PET-OMat-S+D3(BJ) (machine-learned potential) run on In3GaSe3S (Cm) finished: shear modulus (Hill average) = 16.86 GPa, Young's modulus (Hill average) = 42.49 GPa, Poisson's ratio (Hill average) = 0.260
DFT-PBE run on TaNb2VO8 (C222) (remark: doubtful: it includes the strain energy of another functional's geometry) finished: energy of mixing from Nb3VO8 and Ta3VO8 in the C222 structure = -28.42 meV/atom
DFT-PBEsol run on Sn, (001) film, slab thickness of about 9 Å finished: lattice constant a = 5.816 Å, mean distance to the nearest neighbour = 2.964 Å, height between the outermost atoms = 7.267 Å
PBE+D3(BJ) run on In2TeSe (R3m), sheet, 1-layer slab finished: hole mass (harmonic mean over directions) = 0.224 m_e
DFT-PBE run on WMoN(1 0 0) surface (I-4m2), 8.5 Å slab finished: work function = 4.01 eV
PBE+D3(BJ) run on InTe (R3m), sheet, 1-layer slab finished: cleavage energy = 0.31 J/m²
DFT (LDA) run on NiS(0 0 1) surface (Fm-3m), 18.6 Å slab finished: work function = 5.41 eV
r2SCAN+D3(BJ) run on Hf2TiSe6 (C2/m), neutral selenium self-interstitial, 27-atom simulation cell, with respect to the elemental phases finished: formation energy = 1.59 eV